DFT results

Task: estimate the r2SCAN + SOC result for electrons in the conduction band of lucabindiite (KAs<sub>4</sub>O<sub>6</sub>Cl).
Answer: peak relaxation-time-normalized power factor at 300 K 14 ×10¹⁰ W/(m K² s), peak relaxation-time-normalized power factor at 600 K 38 ×10¹⁰ W/(m K² s) and peak relaxation-time-normalized power factor at 900 K 55 ×10¹⁰ W/(m K² s)

Task: estimate the HSE06 + SOC result for electrons in the conduction band of hexagonal potassium dimesoperiodate (space group No. 194).
Answer: peak relaxation-time-normalized power factor at 300 K 3.3 ×10¹⁰ W/(m K² s), peak relaxation-time-normalized power factor at 600 K 7.8 ×10¹⁰ W/(m K² s) and peak relaxation-time-normalized power factor at 900 K 12 ×10¹⁰ W/(m K² s)

Task: estimate the r2SCAN + SOC result for electrons in the conduction band of tetragonal Ba<sub>3</sub>Hf<sub>2</sub>O<sub>7</sub> (space group No. 139).
Answer: peak τ-scaled power factor σS²/τ at 300 K under the constraint abs(S) ≥ 100 μV K⁻¹ 12 ×10¹⁰ W/(m K² s)

Q: What does HSE06 + SOC give for holes in BiScO4 (space group Cmmm)?
A: The peak relaxation-time-normalized power factor at 300 K is 5.2 ×10¹⁰ W/(m K² s), the peak relaxation-time-normalized power factor at 600 K is 14 ×10¹⁰ W/(m K² s) and the peak relaxation-time-normalized power factor at 900 K is 27 ×10¹⁰ W/(m K² s).

Task: estimate the r2SCAN + SOC result for electrons in the conduction band of rhombohedral Ca<sub>3</sub>Ta<sub>4</sub>O<sub>12</sub>F<sub>2</sub> (space group No. 166).
Answer: peak relaxation-time-normalized power factor at 300 K 13 ×10¹⁰ W/(m K² s), peak relaxation-time-normalized power factor at 600 K 24 ×10¹⁰ W/(m K² s) and peak relaxation-time-normalized power factor at 900 K 27 ×10¹⁰ W/(m K² s)

Q: What does HSE06 + SOC give for electrons in CoSbP (space group P21/c)?
A: The peak τ-scaled power factor σS²/τ at 300 K under the constraint abs(S) ≥ 100 μV K⁻¹ is 8.1 ×10¹⁰ W/(m K² s).

Q: What does r2SCAN + SOC give for hole-type charge carriers in thortveitite-type indium digermanate?
A: The peak relaxation-time-normalized power factor at 300 K is 14 ×10¹⁰ W/(m K² s), the peak relaxation-time-normalized power factor at 600 K is 23 ×10¹⁰ W/(m K² s) and the peak relaxation-time-normalized power factor at 900 K is 26 ×10¹⁰ W/(m K² s).

Q: What does r2SCAN + SOC give for electrons in the conduction band of trigonal SrHfTeO<sub>6</sub> (space group No. 163)?
A: The peak relaxation-time-normalized power factor at 300 K is 4.1 ×10¹⁰ W/(m K² s), the peak relaxation-time-normalized power factor at 600 K is 13 ×10¹⁰ W/(m K² s) and the peak relaxation-time-normalized power factor at 900 K is 21 ×10¹⁰ W/(m K² s).